First-principles data

Within GGA-PBEsol, trigonal BeCd2SeTe2 (P3m1, no. 156) is found to have an incompressibility of 46 GPa.